Zn₂InCl₅ in #227 | r2SCAN+rVV10 | theoretical E_gap: 3.5 eV
NbNi₆IrPt₃ZnAl₈(1110) surface in #44 | r2SCAN | molecular CH₄ adsorption energy (DFT, r2SCAN): -0.31 eV
VO₂F(2 1 0) surface in #14 | r2SCAN+rVV10 | surface energy σ: 0.3 J m-2
Cu₂NiSi(1 1 2) surface in #129, treated as non-magnetic | r2SCAN | surface energy σ: 1.3 J m-2
Na2CdGeO4 in I-42m | r2SCAN | formation energy per atom: -1.7 eV per atom
AuBe7Si in P-3m1 | r2SCAN | formation energy per atom: 0.1 eV per atom
Nd₇VO₄Se₈(0 1 0) surface in #55 | r2SCAN (remark: 4f levels left out) | ionization energy: 5.0 eV
SiSe2 in I-43m, (110) surface | r2SCAN | ionization energy: 6.2 eV
Lu₃Zr₁₃C₁₄ in #221 | r2SCAN | ρ: 7.32 g/cc | formation energy with respect to competing phases: 53 meV per atom | cohesive energy per atom: 7.32 eV per atom | density of states at the Fermi level: 0.24 per eV per atom
Ca10CoCr9O38(O2) in P1 | r2SCAN+U | K_0: 68 GPa
Zr₃Sn(1 0 0) surface in #221 | r2SCAN | surface energy σ: 1.6 J m-2
CsMgBeClF₄ in #160 | HSE06 | theoretical E_g^dir: 7.11 eV | ρ: 3.56 g/cc
Zr₃Ta₂Ga₃C(1 1 2) surface in #63 | r2SCAN | surface energy σ: 1.9 J m-2
Sc₁₅Mg₆B₁₈F₂ in #157 | r2SCAN | modulus of rigidity: 73 GPa | Young modulus: 176 GPa
MgBeF₄ in #152 | r2SCAN+rVV10 | ρ: 2.46 g/cc | formation energy with respect to competing phases: 116 meV per atom | cohesive energy per atom: 5.12 eV per atom
K3CaHP2O8 in C2/m, (11-2) surface | r2SCAN (remark: may be polar) | surface energy σ: 0.6 J m-2